First-principles data

a parallel bilayer of GaSe sliding from AbbA BccB to AbbA CaaC stacking, under a vertical pressure of 1 GPa, sites lettered from the bottom, anions in capitals by optB86b-vdW (remark: not checked against measurements; sensitive to the choice of valence shells) => shear DW energy (FK model) 0.841 eV/nm, Frenkel-Kontorova tensile soliton energy 1.353 eV/nm, tensile soliton width (Frenkel-Kontorova model) 5.33 nm